DFT results

Task: estimate the PBEsol+DMFT at 600 K with a fixed double counting result for Cs2AgNbTe4 (space group Fddd).
Answer: share of the density of states projected onto magnetic ions at the poorer gap edge in dynamical mean-field theory (0 if there is no gap or a wide band sets it) 0.00 %

Task: estimate the r²SCAN result for pyrochlore Dy2V2O7.
Answer: formation energy per atom -3.27 eV/atom

Q: What does r²SCAN give for K2ZnH4 (potassium tetrahydridozincate) (space group Pnma)?
A: The average volume per atom is 16.2 Å3/atom.

Q: What does HSE06 give for Bi2Sn2Te5 (space group P-3m1)?
A: The computed minimum direct band gap is 0.70 eV.